Simulation summary

At the r2SCAN on HSE06 geometries level, the N(C)–Mg(Si) pair in 4H-SiC (P6_3mc) (4H polytype, charge +1, spin 1, on the hexagonal site of C and the quasi-cubic site of Si, about Cs symmetry, nucleus: C with 4 Si at 1.88 to 1.90 Å, 2.9 Å from the atom with the most spin, mean of 2 alike) (remark: in a test radical the isotropic part was over 25% off the all-electron value) shows a ¹³C isotropic hyperfine parameter a_iso of 6.58 MHz and an axial component b of the carbon-13 hyperfine tensor (A∥ = a + 2b) of 3.21 MHz. According to DD-PBE0 on HSE06 geometries, the S(C)–Al(C) pair in C (Fd-3m) (charge 0, spin 1/2, about Cs symmetry, nucleus: C with 4 C at 1.51 to 1.55 Å, 3.92 Å from the atom with the most spin, mean of 2 alike) has a ¹³C isotropic hyperfine parameter a_iso of 30.2 MHz, an axial component b of the carbon-13 hyperfine tensor (A∥ = a + 2b) of 1.84 MHz and a spin density integrated over the atom's Voronoi cell of 0.020 electrons.